At the DD-PBE0 on HSE06 geometries level, interstitial nitrogen complexed with a substitutional antimony dopant in silicon (Si) (charge +1, spin 1/2, about Cs symmetry, nucleus: Si with 1 N at 1.73 Å and 2 Si at 2.29 Å, with the most spin) (remark: sensitive to the k-mesh; the isotropic part lacks core polarization) shows an isotropic hyperfine constant a(²⁹Si) of -119 MHz and an anisotropic part b of the silicon-29 hyperfine interaction (where A∥ = a + 2b) of -43.8 MHz.